Simulation summary

| Formula | Space group | Case | Theory | Result | experimental value |
|---|---|---|---|---|---|
| monoclinic BaH<sub>4</sub>O<sub>2</sub>Br<sub>2</sub> | C2/c | oxygen-site sulfur (S<sub>O</sub>), site fraction 1/16 | HSE06 hybrid DFT | substitution energy 3.19 eV | - |
| tetragonal FeCr<sub>4</sub>Nb<sub>5</sub> (101) surface | P4/mmm | 6.0-Å-thick slab | r2SCAN meta-GGA | density of states within about 0.2 eV of the Fermi level 0.885 states/eV per atom; spin polarisation near the Fermi level -7.81 %; largest spin moment on one atom 3.638 μB | - |
| monoclinic LaSb<sub>2</sub> (lanthanum diantimonide) | P2<sub>1</sub>/c | (010) surface, 10.9-Å-thick slab | HSE06 hybrid DFT | theoretical band gap 0.00 eV | bulk LaSb2 (Cmce): band gap = 0 eV (a metal, no gap) |
| AlNiCa | - | (010)-oriented slab, thickness t ≈ 8 Å (ordered-cell indices), Pt substitution at the outermost Ni sites | DFT (PBEsol) | work function 3.28 eV | - |